compound & case & method & remark & ⁶⁷Zn quadrupole coupling constant (C_Q) [MHz] & ηQ \\
\hline
amorphous InGaZnO4 cooled from the melt at 270 K/ps & Zn atom (with a share of the trapped electrons; neighbours O at 2.00, 2.01, 2.14 and 2.15 Å; nearest metal In at 2.72 Å; 5.16 Å from the defect) at an O vacancy holding one H (charge -1; as H on metal; the missing O was bonded to 2 In and 2 Ga; nearest metals Ga at 2.1 Å, In at 2.4 Å, Ga at 2.4 Å, In at 2.8 Å and In at 3.2 Å) & LAK on r²SCAN geometries & such values missed their lab check; a learned potential made the glass; it may ionize in a larger cell; metals trap two of the electrons, and in HSE06 such forms are almost never as stable as charge +1; includes a lasting rearrangement of the glass; the sign means little, as η is near 1 & 14.8 & 0.97 \\